First-principles data

K3EuSi2O7 (P63/mmc)
functional: DFT (r2SCAN)
crystal density: 3.46 g cm⁻³
observed: K3EuSi2O7 (type A): density 3.41 g/cm³ (single crystal)

rhombohedral Nb3N2 (R-3c)
functional: hybrid DFT (HSE06)
calculated bandgap: 0.0 eV